First-principles data

AlIn3P3Sb (Pm), -1.2% uniaxial strain along [100]; DFT-r2SCAN; a: 5.874 Å; cell length b: 4.214 Å; cell parameter along the c axis: 8.494 Å; crystal density: 4.630 g/cm^3; average nearest-neighbour interatomic distance: 2.505 Å; shortest In–neighbor distance in the first coordination shell: 2.552 Å
brownmillerite Sr$_{2}$In$_{2}$O$_{5}$, under uniaxial strain of +1.6% in the [100] direction, other dimensions fixed; DSH; calculated minimum vertical band gap: 3.518 eV
HfIrCu (Cmcm); DFT-PBEsol (remark: without LO-TO splitting); highest Γ-point phonon frequency: 240 cm⁻¹
RuCoNiAl3 (P3m1); DFT-PBEsol; DOS near E$_{F}$ (about ±0.2 eV): 0.461 states/eV per atom; G$_{VRH}$: 99.34 GPa; Young's modulus E in the Hill approximation: 254.6 GPa; second-order elastic constant C$_{11}$: 345.9 GPa; second-order elastic constant C$_{12}$: 127.0 GPa; second-order elastic constant C$_{13}$: 106.2 GPa
Sr3GaO (Pm-3m); SevenNet-l3i5 (machine-learned potential); lowest zone-centre optic mode frequency (negative when imaginary): 61.73 cm⁻¹
Mg$_{2}$Rh$_{6}$C (Fm$\bar{3}$m); PET-MAD-S 1.6 (machine-learned potential); G$_{VRH}$: 89.95 GPa; Young's modulus E in the Hill approximation: 234.8 GPa; second-order elastic constant C$_{11}$: 283.6 GPa; second-order elastic constant C$_{12}$: 159.5 GPa; second-order elastic constant C$_{44}$: 115.4 GPa; Poisson's ratio (Voigt–Reuss–Hill average): 0.305
RbMgBiBr$_{6}$ (P312); DFT (LDA) (remark: doubtful: it relaxed to a cell whose proportions differ from the given one's by over 8%; without LO-TO splitting); highest Γ-point phonon frequency: 251 cm⁻¹
Ba2SrWO6 (Fm-3m); PET-OMat-S (machine-learned potential) (remark: without LO-TO splitting); highest Γ-point phonon frequency: 807 cm⁻¹
ZrSn$_{2}$S$_{4}$Se$_{2}$ (Cm); DFT (LDA); lowest zone-centre optic mode frequency (negative when imaginary): 38.73 cm⁻¹
BaIBr (barium bromoiodide) (Pnma); DFT-r2SCAN; direction-averaged optical dielectric constant: 3.788; n$_{∞}$ (orientational average): 1.946
Ta$_{4}$SiCN$_{2}$ (Pmm2); DFT-PBEsol; incompressibility: 272 GPa
Cd$_{2}$AsP$_{3}$ (C2); DFT-PBEsol; S-wave velocity of the polycrystalline material: 2.309 km s⁻¹; Debye characteristic temperature from elastic data: 271.8 K